r2SCAN+rVV10 run on monoclinic TlPb2InCl8 [P2/m] finished: hole mass (along b) = 0.81 m_e, hole mass (at 4° from [10−1]) = 2.0 m_e, hole mass (at 3° from [101]) = 6.9 m_e
DFT-r2SCAN run on orthorhombic MgNb2O4 [Pbcm] finished: hole mass (along c) = 0.68 m_e, hole mass (along a) = 0.69 m_e, hole mass (along b) = 0.94 m_e
DFT-r2SCAN run on rhombohedral Bi2ZnPdO6 [R3] finished: hole mass (in the ab plane) = 4.0 m_e, hole mass (along c) = 1.3 m_e
r2SCAN+U run on V2O3F [Imma] finished: hole mass (along b) = 2.5 m_e, hole mass (along a) = 2.8 m_e, hole mass (along c) = 2.9 m_e